Calculated properties

Calculations on interstitial F in the subsurface of Si-terminated TaSi2(10-12) (9.8 F/nm² adlayer (10 per cell), weakest-bound atom placed in its most stable position at most 2.15 Å beneath the surface, all others adsorbed) with rev-vdW-DF2 (remark: this method missed its lab check on pure metals; the layer reconstructs the surface, and other reconstructions may be lower; metastable, as a structure with a displaced host atom lies over 1 eV lower; reference state: metastable, as a structure with a displaced host atom lies lower) yield an energy difference ΔE with respect to F at the surface adsorption site of 2.97 eV.

Calculations on Al/Ru-terminated RuAl(110) with F in a subsurface interstitial position (fluorine overlayer of 10.5 atoms/nm² (8 per cell), most loosely bound atom at its most stable interstitial site 2.15–4.3 Å deep, others left adsorbed) with rev-vdW-DF2 (remark: this method missed its lab check on pure metals; metastable, as a structure with a displaced host atom lies over 1 eV lower; reference state: metastable, as a structure with a displaced host atom lies over 1 eV lower) yield an energy difference ΔE with respect to F at the surface adsorption site of 3.30 eV.

With RPBE on rescaled rev-vdW-DF2 geometries, we obtain for subsurface interstitial F under the Ni/Si-terminated NiSi(010) surface (axes b < a < c, the most weakly bound atom of an adsorbed layer of 10.4 F atoms/nm² (6 per cell), with the others left on the surface, most stable site 2.15 to 4.3 Å deep) (remark: the same calculation in rev-vdW-DF2 missed its lab check on pure metals; a whole plane shifted sideways, so it may depend on the slab's size; metastable, as a structure with a displaced host atom lies lower; reference state: metastable, as a structure with a displaced host atom lies lower) an energy difference ΔE with respect to F at the surface adsorption site of 3.68 eV.